DFT results

crystal & symmetry & system & theory & remark & result \\
\hline
Rb2NbSeCl5 & I4mm & neutral rubidium vacancy (V_Rb), 36-atom host supercell & r2SCAN meta-GGA & - & mean outward shift of the defect site's first shell of neighbours 0.036 Å; largest shift of a host atom 0.157 Å \\
Ru2PtCuAl2 & Cmmm & neutral aluminum vacancy (V_Al), 24-atom host supercell & r2SCAN meta-GGA & - & mean outward shift of the defect site's first shell of neighbours -0.030 Å; largest shift of a host atom 0.136 Å \\
Ta2Ir2AlSb & Fdd2 & neutral Ta-on-Al antisite, 24-atom cell & r2SCAN meta-GGA & - & mean outward shift of the defect site's first shell of neighbours 0.002 Å; largest shift of a host atom 0.047 Å \\
Ti3Pt2NiGe3 & P3m1 & neutral Ti vacancy (next to 6 Ge, 3 Ni and 1 Pt), 36-atom cell & r2SCAN meta-GGA & - & mean outward shift of the defect site's first shell of neighbours -0.009 Å; largest shift of a host atom 0.124 Å \\
ScIn2N3 & Immm & neutral scandium antisite on the indium site (Sc_In), 30-atom host supercell & r2SCAN meta-GGA & - & mean outward shift of the defect site's first shell of neighbours -0.042 Å; largest shift of a host atom 0.065 Å \\
Rh4ZnGe2 & P4/mmm & neutral zinc vacancy (V_Zn), 28-atom host supercell & r2SCAN meta-GGA & - & mean outward shift of the defect site's first shell of neighbours -0.013 Å; largest shift of a host atom 0.054 Å \\
Fe2CoAl4 & I4/mmm & neutral cobalt vacancy (V_Co), 28-atom host supercell & r2SCAN meta-GGA & - & mean outward shift of the defect site's first shell of neighbours 0.005 Å; largest shift of a host atom 0.051 Å \\
Ta4W3Ru & Pmmm & neutral tungsten vacancy (V_W) (site 2 of 2), 32-atom host supercell & r2SCAN meta-GGA & - & mean outward shift of the defect site's first shell of neighbours -0.057 Å; largest shift of a host atom 0.063 Å \\
Ta2Nb2W7Mo & P3m1 & neutral tungsten vacancy (V_W) (next to 4 Ta and 4 W), 36-atom host supercell & r2SCAN meta-GGA & - & mean outward shift of the defect site's first shell of neighbours -0.036 Å; largest shift of a host atom 0.113 Å \\
MnPt2Ni5 & Pmmm & neutral nickel vacancy (V_Ni) (site 1 of 4), 32-atom host supercell & DFT (PBEsol) & - & mean outward shift of the defect site's first shell of neighbours -0.020 Å; largest shift of a host atom 0.056 Å \\
In4GaAlP6 & P3m1 & neutral P vacancy (site 4 of 6), 48-atom cell & r2SCAN meta-GGA & - & mean outward shift of the defect site's first shell of neighbours -0.063 Å; largest shift of a host atom 0.506 Å \\
MgTi5Ni6 & C2/m & neutral titanium vacancy (V_Ti) (site 1 of 3), 24-atom host supercell & r2SCAN meta-GGA & doubtful: the result may have an error that comes from the set-up or the analysis & mean outward shift of the defect site's first shell of neighbours 0.093 Å \\
A-site-ordered perovskite LaFe4Cu3O12 & - & neutral copper vacancy (V_Cu), 40-atom host supercell & r2SCAN meta-GGA & doubtful & mean outward shift of the defect site's first shell of neighbours 0.181 Å; largest shift of a host atom 0.181 Å \\
Pt5Pd3 & P4/mmm & neutral Pt vacancy (site 2 of 3), 32-atom cell & r2SCAN meta-GGA & - & mean outward shift of the defect site's first shell of neighbours -0.049 Å; largest shift of a host atom 0.083 Å \\
Y3Ir2Ga9 & C2/m & neutral yttrium antisite on the iridium site (Y_Ir), 28-atom host supercell & r2SCAN meta-GGA & - & mean outward shift of the defect site's first shell of neighbours 0.104 Å; largest shift of a host atom 0.261 Å \\
Zr3ZnN & Cmcm & neutral zirconium vacancy (V_Zr) (15-fold site), 30-atom host supercell & r2SCAN meta-GGA & doubtful: a label or description may not fit the structure that was computed & mean outward shift of the defect site's first shell of neighbours 0.162 Å \\
Ca2Pt3CuGa4 & P-4m2 & neutral gallium antisite on the platinum site (Ga_Pt) (4-fold site), 30-atom host supercell & r2SCAN meta-GGA & - & mean outward shift of the defect site's first shell of neighbours 0.036 Å; largest shift of a host atom 0.085 Å \\
ZnGa2SnN4 & I-4 & neutral Sn-on-Zn antisite, 40-atom cell & r2SCAN meta-GGA & - & mean outward shift of the defect site's first shell of neighbours 0.095 Å; largest shift of a host atom 0.096 Å \\
CaPdGa11 & P-1 & neutral gallium vacancy (V_Ga) (12-fold site), 26-atom host supercell & r2SCAN meta-GGA & - & mean outward shift of the defect site's first shell of neighbours -0.141 Å; largest shift of a host atom 0.546 Å \\
MgPtAs & F-43m & neutral arsenic antisite on the platinum site (As_Pt), 48-atom host supercell & r2SCAN meta-GGA & - & mean outward shift of the defect site's first shell of neighbours 0.141 Å; largest shift of a host atom 0.165 Å \\
Ti2Ta5Nb & I4/mmm & neutral niobium antisite on the titanium site (Nb_Ti), 32-atom host supercell & r2SCAN meta-GGA & - & mean outward shift of the defect site's first shell of neighbours -0.017 Å; largest shift of a host atom 0.041 Å \\
AuCu5Ga2 & I4/mmm & neutral Cu-on-Ga antisite, 32-atom cell & r2SCAN meta-GGA & - & mean outward shift of the defect site's first shell of neighbours -0.015 Å; largest shift of a host atom 0.038 Å \\
HfFePdAl & I-4m2 & neutral palladium antisite on the hafnium site (Pd_Hf), 32-atom host supercell & DFT (PBEsol) & - & mean outward shift of the defect site's first shell of neighbours -0.027 Å; largest shift of a host atom 0.097 Å \\
PtPd2Cu9 & P4/mmm & neutral copper vacancy (V_Cu) (site 3 of 4), 48-atom host supercell & r2SCAN meta-GGA & - & mean outward shift of the defect site's first shell of neighbours -0.017 Å; largest shift of a host atom 0.057 Å \\